crystal, system, functional, remark, result
HfNI on SnS, -, r2SCAN+rVV10 with HSE06 band edges, -, ΔEc (HfNI relative to SnS) -0.962 eV
La in place of Co at the interface of CoSi2(001) on Si0.5Ge0.5(001), 1.62×10¹⁴ per cm², HSE, another sort of site lies lower; the contact is strongly strained; a lone dopant may differ; an idealized interface; the same calculation in r2SCAN failed its lab check, impurity segregation energy (interface minus bulk CoSi2) -2.56 eV
"Er3Si5(11-21)/Si(001), Cl interstitial at the interface", areal density 1.69 × 10¹⁴ cm⁻², r²SCAN, another sort of site lies lower; a nearly equal site gives another shift; a lone dopant may differ; an idealized interface; this method failed its lab check, electron Schottky barrier height 0.18 eV; valence-band Schottky barrier 0.60 eV
CuPd (110)/CuAlO2 (01−12) (delafossite type) interface, -, r2SCAN+rVV10, this method failed a lab check: a work of adhesion's change between two substrates, interfacial cleavage energy 1.36 J m⁻²; adhesion work (no more than twice the surface energy of the metal) 1.36 J m⁻²; contact angle (CA) 108 degrees
amorphous Hf0.8Sr0.2O1.54N0.17–GaN interface, -, r2SCAN with hybrid band edges, a learned potential made the glass; this method failed a lab check: barrier for electrons, "conduction band offset (CBO, Hf0.8Sr0.2O1.54N0.17 minus GaN) 1.923 eV"
Ca5Ag3–AlGaAs2 (001) interface, -, r²SCAN, -, interfacial energy -1.37 J m⁻²
Fm-3m Tl2PtCl6(100) on Fm-3m PbSe(100), -, r2SCAN+rVV10 with HSE06 band edges, -, ΔEv (Tl2PtCl6 relative to PbSe) -2.29 eV
trigonal Tm2O2S (0001)/cubic HfO2 (111) interface, -, r2SCAN+rVV10 with HSE06 band edges, 4f levels left out, ΔEv (Tm2O2S relative to HfO2) 0.78 eV; ΔEc (Tm2O2S relative to HfO2) -0.52 eV
hexagonal GaS (0001)/trigonal SrMg2Sb2 (0001) interface, -, r2SCAN+rVV10 with HSE06 band edges, -, ΔEv (GaS relative to SrMg2Sb2) -2.12 eV; ΔEc (GaS relative to SrMg2Sb2) -1.13 eV
B2 TiRe (100)/rhombohedral Zr3O (11-23), -, r2SCAN+rVV10, -, work of separation (WoS) 5.43 J m⁻²; shortest nearest-neighbour distance across the interface 2.21 angstrom; interfacial contact potential 0.72 eV
Pt3Pb–diamond (001) interface, -, r2SCAN with HSE06 band edges, this method failed its lab check, Ec − EF at the interface 4.32 eV; EF − Ev at the interface 0.97 eV
P42/mnm MgSb2O6(100) on Cmce KO(010), -, r2SCAN+rVV10 with HSE06 band edges, -, ΔEv (MgSb2O6 relative to KO) -2.06 eV; ΔEc (MgSb2O6 relative to KO) -3.02 eV